Formula, Space group, Theory, Long-wave birefringence by independent particles, Long-wave refractive index by independent particles
CuCaBO3, P21/m, "r2SCAN+rVV10 with independent particles and HSE06's gap, at long wavelengths", 0.239, 1.95
BaNa2Rb2P2, P21/m, "r2SCAN+rVV10 with independent particles and HSE06's gap, at long wavelengths", 0.020, 2.60
CaMgSi (calcium magnesium silicide), P4/nmm, "r2SCAN with independent particles and G0W0's gap, at long wavelengths", 0.147, 3.79
Cs2PdBr4, P4/mmm, "r2SCAN+rVV10 with independent particles and HSE06's gap, at long wavelengths", 0.203, 1.77
Hg4SiS6, Cc, "r2SCAN+rVV10 with independent particles and HSE06's gap, at long wavelengths", 0.055, 2.72
NbNaTe2, P63/mmc, "r2SCAN+rVV10 with independent particles and G0W0's gap, at long wavelengths", 0.817, 3.59
Rb2O2 (rubidium peroxide), Immm, "r2SCAN+rVV10 with independent particles and HSE06's gap, at long wavelengths", 0.122, 1.62
ilmenite sodium bismuthate, -, "r2SCAN with independent particles and r2SCAN's gap, at long wavelengths", 0.108, 2.12
CuSe3Br, Pmna, "r2SCAN+rVV10 with independent particles and HSE06's gap, at long wavelengths", 0.508, 2.69
LiSbS2, P21/m, "r2SCAN+rVV10 with independent particles and HSE06's gap, at long wavelengths", 0.400, 2.78
Al2Sr3O5Te, P213, "r2SCAN with independent particles and HSE06's gap, at long wavelengths", 0.000, 1.87
Cd2BF4As, P212121, "r2SCAN+rVV10 with independent particles and HSE06's gap, at long wavelengths", 0.136, 2.01
Sn2SrBa2O7, I4/mmm, "r2SCAN with independent particles and HSE06's gap, at long wavelengths", 0.021, 1.93
GaSrGeH, P3m1, "r2SCAN with independent particles and r2SCAN's gap, at long wavelengths", 0.634, 3.68
AgSiAs, R3m, "r2SCAN with independent particles and r2SCAN's gap, at long wavelengths", 0.008, 3.41
W4Mg3Se8Br6, P312, "r2SCAN+rVV10 with independent particles and HSE06's gap, at long wavelengths", 0.484, 2.69
Ta2Hg3O2F8, P1, "r2SCAN+rVV10 with independent particles and HSE06's gap, at long wavelengths", 0.843, 2.13
cubic tin tungstate, -, "r2SCAN with independent particles and HSE06's gap, at long wavelengths", 0.000, 2.06
InScOCl2, Cmcm, "r2SCAN+rVV10 with independent particles and HSE06's gap, at long wavelengths", 0.073, 2.10
InBO2, P63/m, "r2SCAN with independent particles and HSE06's gap, at long wavelengths", 0.573, 1.95
B2S3, Cm, "r2SCAN with independent particles and HSE06's gap, at long wavelengths", 0.518, 1.97
ordered Ba0.2Sr0.8O, I4/mmm, "r2SCAN+rVV10 with independent particles and HSE06's gap, at long wavelengths", 0.002, 1.85
RbYCdSe3, Cmcm, "r2SCAN with independent particles and HSE06's gap, at long wavelengths", 0.127, 2.29
RbIBr2 (rubidium dibromoiodide), Pnma, "r2SCAN+rVV10 with independent particles and HSE06's gap, at long wavelengths", 0.692, 2.12
Ti2SnO5, P21/c, "r2SCAN with independent particles and HSE06's gap, at long wavelengths", 0.036, 2.40
Sn2Cs3Br9, P63mc, "r2SCAN+rVV10 with independent particles and HSE06's gap, at long wavelengths", 0.118, 2.01
Zn2MgBN3, P63mc, "r2SCAN+rVV10 with independent particles and HSE06's gap, at long wavelengths", 0.101, 2.11
RbP4N7, Pnma, "r2SCAN with independent particles and HSE06's gap, at long wavelengths", 0.037, 1.95
Ba3Ti2O7, I4/mmm, "r2SCAN with independent particles and HSE06's gap, at long wavelengths", 0.041, 2.18
ThBr2Cl2, C2/m, "r2SCAN+rVV10 with independent particles and HSE06's gap, at long wavelengths", 0.089, 1.88
Zn2Ca3As2H4, I4/mmm, "r2SCAN with independent particles and r2SCAN's gap, at long wavelengths", 0.016, 2.83
Mg4SbBr5, C2/m, "r2SCAN+rVV10 with independent particles and HSE06's gap, at long wavelengths", 0.141, 2.17